Computed values

| Compound | Functional | Remark | ω_max(Γ) [cm⁻¹] |
|---|---|---|---|
| scheelite-type lanthanum arsenate | DFT-PBEsol | without LO-TO splitting | 801 |